{"formula": "Al(CH3)3 adsorbed on Ru(0001) already carrying 9.8 O adatoms per square nanometre", "case": "supercell area of 1.02 nm²", "xc": "rev-vdW-DF2", "remark": "an adsorbed state may be short-lived", "Bader charge on the adsorbate (net) [e]": 0.66, "work-function difference between the surface with and without the adsorbate [eV]": -0.92, "highest harmonic wavenumber of the adsorbate [cm-1]": 3031}